{"compound": "Fe3Br8", "space_group": "C2/m", "method": "r2SCAN+U+rVV10", "ΔE_f [eV/atom]": -0.7}
{"compound": "monoclinic Sc6As5Te", "space_group": "C2/m", "method": "r2SCAN", "ρλ along the worst axis [×10⁻¹⁶ Ω m²]": 33.4}
{"compound": "tetragonal WPd12Al3", "space_group": "P4/mmm", "method": "r2SCAN", "bare Drude plasma energy [eV]": 2.90, "minimum unscreened plasma energy over polarizations [eV]": 1.84, "−ε′/ε″ (633 nm)": 0.20, "opaque-surface solar absorptance α_sol [%]": 37, "VLT (10 nm film) [%]": 16, "spectral width of the hyperbolic regime [eV]": 0.00}
{"compound": "rhombohedral Na3MgIn3Cl8", "space_group": "R-3m", "method": "HSE06", "calculated band-gap energy [eV]": 3.1}
{"compound": "Ba3Ca3Mn2N8", "space_group": "P212121", "method": "HSE06", "calculated band-gap energy [eV]": 1.3}
{"compound": "orthorhombic indium oxyfluoride (InOF)", "space_group": "Pmmn", "experimental value": "InOF (Fddd): density 6.6 g/cm³", "method": "r2SCAN+rVV10", "energy above hull (E_hull) [meV/atom]": 70, "crystal binding energy relative to isolated atoms [eV/atom]": 4.41, "volumetric mass density [g/cm^3]": 6.51}
{"compound": "1:2 ordered perovskite barium magnesium tantalate", "method": "HSE06", "calculated minimum direct band gap [eV]": 5.07, "calculated band-gap energy (incl. SOC) [eV]": 4.81, "calculated minimum vertical band gap in the presence of SOC [eV]": 4.94}
{"compound": "tetragonal palladium oxide", "method": "r2SCAN", "volume-normalized absorption cross section of a small nanosphere in water (400–700 nm) [μm²/μm³]": 13, "volume-normalized absorption cross section of a small nanosphere in water (700–1350 nm) [μm²/μm³]": 1.6}
{"compound": "monoclinic Ca2ZnMoO6", "space_group": "P2_1/c", "method": "r2SCAN", "mean atomic volume [A^3/atom]": 12}
{"compound": "Ca3Pd3Al8", "space_group": "C2/m", "method": "r2SCAN", "C11 [GPa]": 150, "C12 [GPa]": 39.0, "C13 [GPa]": 46.2, "C22 [GPa]": 167, "C23 [GPa]": 60.4, "C33 [GPa]": 152}
{"compound": "BaRhSn", "space_group": "C2/m", "method": "r2SCAN", "volume-normalized absorption cross section of a small nanosphere in water (400–700 nm) [μm²/μm³]": 22, "volume-normalized absorption cross section of a small nanosphere in water (700–1350 nm) [μm²/μm³]": 5.1}
{"compound": "triclinic CuNpF6", "space_group": "P-1", "method": "r2SCAN+U", "energy above hull (E_hull) [meV/atom]": 56, "volumetric mass density [g/cm^3]": 5.80}